Simulation summary

Formula; Symmetry; Method; Mean electron effective mass [electron masses]
monoclinic InAlGa3PAs4; Cm; DFT-r2SCAN; 0.08